Computed values

HSE06 run on triclinic InGaAlSb3 (space group P1), Cm order (remark: doubtful: it includes the strain energy of another functional's geometry) finished: total energy with respect to the I4mm-ordered phase = -1.360 meV per atom
r2SCAN+SOC run on orthorhombic Pt2CoPdNi4Si4 (space group Pmm2) (remark: doubtful: it includes the strain energy of another functional's geometry) finished: total energy with respect to the I4mm-ordered phase = -8.595 meV per atom
r2SCAN run on NbMoCo (space group P2/m) (remark: doubtful: it includes the strain energy of another functional's geometry) finished: total energy with respect to the I4mm-ordered phase = 77.02 meV per atom
MACE-MPA-0 (machine-learned potential) run on orthorhombic Zr4Si4Te2SeS (space group Imm2) finished: total energy with respect to the I4mm-ordered phase = 8.050 meV per atom
PBE0 run on orthorhombic K4Ca4AsP3 (space group Amm2) (remark: doubtful: it includes the strain energy of another functional's geometry) finished: total energy with respect to the I4mm-ordered phase = 0.104 meV per atom
HSE06 run on triclinic Hf2Zr2Pt3Au (space group P1) (remark: doubtful: it includes the strain energy of another functional's geometry) finished: total energy with respect to the I4mm-ordered phase = -17.37 meV per atom
LDA run on MgCo2AsP (space group Fmm2), Fmm2 order (remark: doubtful: it includes the strain energy of another functional's geometry) finished: total energy with respect to the I4mm-ordered phase = 6.773 meV per atom
PBEsol run on orthorhombic SrLaVO4 (space group Cmcm) finished: total energy with respect to the I4mm-ordered phase = 2.009 meV per atom, VRH Poisson's ratio = 0.288, longitudinal sound velocity v_l (polycrystalline) = 6.456 km s⁻¹, polycrystalline transverse sound velocity = 3.524 km s⁻¹, Debye temperature derived from elastic moduli = 496.9 K